- monoclinic In2Ga2Se5Te (No. 8): r²SCAN+D4 energy of formation -0.58 eV/atom
- monoclinic Y2Ge2O7 (No. 12): PBEsol energy of formation -2.71 eV/atom
- monoclinic Pb4Sn4S4TeSe3 (No. 8): N12 energy of formation -0.38 eV/atom
- monoclinic Mo3WRh8 (No. 8): PBEsol energy of formation -0.27 eV/atom
- tetragonal W2Rh3Zn (No. 123): HSE06 (remark: doubtful: it includes the strain energy of another functional's geometry) energy of formation -0.35 eV/atom
- orthorhombic V2CuNi5 (No. 65): LDA (remark: doubtful: it includes the strain energy of another functional's geometry) energy of formation -0.20 eV/atom
- TiCuSb (I4/mmm): LDA (remark: doubtful: it includes the strain energy of another functional's geometry) energy of formation -0.27 eV/atom
- PdTe5 (P2/m): r²SCAN-L (remark: doubtful: it includes the strain energy of another functional's geometry) energy of formation -0.12 eV/atom